Computed values

formula	method	energy of formation [eV/atom]
orthorhombic dicalcium germanide	revTPSS	-0.7